Simulation summary

According to r2SCAN, a neutral O vacancy (4-fold site) in Sr2Sc2O5 (C2/m) (36-atom cell, from the pure elements) has a formation enthalpy of 6.62 eV. According to AM05, the (100) surface of Pb6S5Te (C2/m) (10.4 Å film) has a calculated direct gap E_g,dir of 0.891 eV.